Computed values

amorphous HfO₂ surface with OH at an areal density of 6.7 nm⁻², surface O atom (bonded to H and 2 Hf, and to Zr of the adsorbate; 1.1 Å below the adsorbate-free surface's top heavy atom) beside the adsorbed product of the step O-H* + Zr(NMe2)4 → O-Zr(NMe2)3* + HNMe2, coverage = 0.84/nm2
functional: r²SCAN+rVV10
remark: one small patch, and a learned potential made the glass; the product may have lower forms
internuclear distance of the oxygen-hydrogen bond: 0.96 angstrom
minimum bond distance r_min(O–Hf): 2.18 angstrom
length of the longest oxygen–hafnium bond: 2.30 angstrom
bond length between surface O and adsorbate Zr: 2.49 angstrom

the gas-phase protolysis Ga(C2H5)3 + CH3SH → Ga(C2H5)2(CH3S) + C2H6
functional: r²SCAN-D4//ωB97X-D3(BJ)
enthalpy change from reactants to products at 298 K: -122.5 kJ/mol

the reaction W(CH3)6* → W(CH3)5* + CH3* on Si-terminated tetragonal WSi2(112) precovered with 7.2 H per nm², 1.24 nm² cell
functional: r²SCAN+rVV10//rev-vdW-DF2
remark: the same calculation in rev-vdW-DF2 missed its lab check on clean surfaces' barriers; any barrier to entering the layer is left out
TS energy vs. gas-phase reactant: 0.13 eV

adsorbate-free Ir(111), C atom (in C7H9; bonded to H and 2 C, and to Ir of the surface; C-C 1.49 to 1.50 Å, C-surface Ir 2.12 Å) of the adsorbed product of the step Ru(EtCp)2 → Ru(EtCp)* + EtCp*, coverage = 0.98/nm2
functional: r²SCAN ΔSCF on r²SCAN+rVV10 geometries
remark: not checked against measurements; the product may have lower forms
core-level C 1s binding-energy shift (relative to C bonded to H, 2 C and Ru in gaseous Ru(EtCp)2, the lower in binding energy of 2 such, after adding the adsorbate-free surface's work function): -0.34 eV
initial-state part of the C 1s shift (relative to C bonded to H, 2 C and Ru in gaseous Ru(EtCp)2, the lower in binding energy of 2 such, after adding the adsorbate-free surface's work function): 1.94 eV
final-state (screening) part of the C 1s shift (relative to C bonded to H, 2 C and Ru in gaseous Ru(EtCp)2, the lower in binding energy of 2 such, after adding the adsorbate-free surface's work function): -2.28 eV

Cu substituting for Si at the coincidence interface of Si-terminated NiSi2(111) with N-terminated TiN(111), substituting for Si 1.7 Å from the interface plane, one solute atom per 0.88 nm², matched at 7:12 surface cells, rotated by 10.9°, TiN strained by -2.8% and -2.8%
functional: r²SCAN
remark: not checked against measurements; an idealized interface, with no sites tried inside the TiN
segregation energy from substitutional solution in the NiSi₂ bulk (negative when the solute is bound): 1.14 eV

hydroxylated α-Al2O3(0001), with 15.3 bridging OH per nm², surface O atom (bonded to H and 2 Al, and to Ga of the adsorbate; donating an H bond to O; 0.1 Å above the adsorbate-free surface's top heavy atom) beside intact adsorbed Ga(NMe2)3, coverage 0.73 per nm²
functional: HSE06 ΔSCF on r²SCAN+rVV10 geometries
remark: its lab check passed, but had no case like this
BE(O 1s) relative to E_vac of the surface prior to adsorption (single-line experimental calibration): 536.10 eV
binding energy offset of the oxygen 1s photoemission peak from the substrate's own peak: 1.95 eV

HfSiO₄ [I4₁/amd, #141], (Ti_Hf + Hᵢ) complex, charge 0, spin 1/2, about C1 symmetry, nucleus: Ti with 8 O at 2.03 to 2.33 Å, part of the defect and with the most spin
functional: HSE06
remark: transition-metal guests' couplings missed their lab check; much of the isotropic part may be the PAW potential's error; the orbital term is left out, and may be large
A_iso(⁴⁷Ti): 47.1 MHz

β-Si3N4(0001) with 6.0 Si-H and 6.0 NH per nm², etch step (*N)2(*NH)SiH + HF(g) + HF(g) → (*N)(*NH)SiHF + *NH + HF(g) (HF breaking the Si-N back bond (to *N), with a second HF as the proton's relay), 1.50 nm² cell
functional: RPBE//r²SCAN+rVV10
remark: not checked against measurements; a better way to the gas may need less
energy required to desorb the volatile reaction product: 0.18 eV

interstitially incorporated Ag in amorphous Ni₆₀Nb₄₀, inserted into the largest voids, then relaxed, average over sites
functional: r²SCAN
remark: not checked against measurements; a learned potential made the glass
formation energy in the Ag-rich limit (bulk Ag reference): 1.45 eV

gas-phase formation of W(OH)₄F₂ and HF from W(OH)₃F₃ and H₂O by protonolysis
functional: transition-state theory with Eckart tunneling on PW6B95-D3(BJ)//ωB97X-D3(BJ)
remark: the same calculation in ωB97M-V missed its lab check on rates
base-10 logarithm of the limiting high-pressure rate constant k∞ in cm³ molecule⁻¹ s⁻¹ at 100 °C: -22.8
base-10 logarithm of the limiting high-pressure rate constant k∞ in cm³ molecule⁻¹ s⁻¹ at 200 °C: -20.9
base-10 logarithm of the limiting high-pressure rate constant k∞ in cm³ molecule⁻¹ s⁻¹ at 300 °C: -19.7
base-10 logarithm of the limiting high-pressure rate constant k∞ in cm³ molecule⁻¹ s⁻¹ at 400 °C: -18.8

CHOH/Rh(111) with 1.9 acac nm⁻² preadsorbed, 1.57 nm² cell, acac: acetylacetonate
functional: r²SCAN+rVV10//rev-vdW-DF2
remark: the same calculation in rev-vdW-DF2 missed its lab check on clean surfaces; the slab's lower magnetic state isn't used; the clean surface's cell may differ in width
E_ads − E_ads(clean surface), positive if weaker: -0.13 eV

amorphous InGaZnO_x (In/Ga/Zn molar ratio 3/1/1), O atom (bonded to 3 In and 1 Zn at 1.96 to 2.18 Å), non-defective cell, melt-quench realization 6
functional: LAK on r²SCAN geometries
remark: such values missed their lab check; a learned potential made the glass
¹⁷O quadrupolar coupling constant C_Q: 1.71 MHz

In on the As site near the interface of HfO₂ on In-terminated InAs(001), 1.1 Å into the InAs from interface 2, the lower cation-terminated (001) face of InAs against HfO2, at a site bonded to 4 In
functional: HSE06
remark: one site in one model; one charge is only metastable; includes a wider rearrangement of the stack; not converged with the cell's size; this method missed its lab check; includes rebonding
ΔQ = (Σ mi ΔR_i²)^½ between charge states +2 and 0: 48.3 amu^½ Å

bixbyite In₂O₃, (Mo_In + Si_In) complex, charge +2, spin 1, on the In site with 6 O at a mean 2.19 Å and the In site with 6 O at a mean 2.19 Å, about C1 symmetry, nucleus: In with 6 O at 2.12 to 2.33 Å, 3.4 Å from the atom with the most spin
functional: DD-PBE0 on HSE06 geometries
indium-115 quadrupole coupling constant eQV_zz/h: -114 MHz
atomic spin population (Voronoi partitioning): 0.004 electrons

TiO₂ [P4₂/mnm, #136], cleavage along the (111) plane, rutile-type, corrugated cut interlocking by 0.24 Å, O-terminated on both sides
functional: PBEsol on rescaled r²SCAN geometries
remark: not checked against measurements; this cut was chosen for its relaxed work, and a flat one may break fewer bonds
σ_max of the rigid traction–separation curve (estimated at the r²SCAN peak position): 38.4 GPa

gaseous WO, name: tungsten monoxide
functional: binary-encounter-Bethe (BEB) theory on G0W0 levels//ωB97X-D3(BJ)
remark: not checked against measurements; a ground state's spin is unsure
electron-impact TICS at 50 eV: 7.51 Å²
electron-impact TICS at 70 eV: 7.64 Å²
electron-impact TICS at 100 eV: 7.30 Å²
electron-impact TICS at 200 eV: 5.75 Å²
electron-impact TICS at 500 eV: 3.40 Å²
electron-impact TICS at 1000 eV: 2.07 Å²